First-principles data

zinc-blende indium phosphide, As substitutional on In (AsIn), charge +2, atom: As with 4 P at 2.37 Å, part of the defect
functional: r²SCAN ΔSCF
remark: such values missed their lab check; one k-point can split like atoms by about 0.3 eV
initial-state term of ΔE_B(As 3d) (reference: As on the In site, defect charge 0): 1.83 eV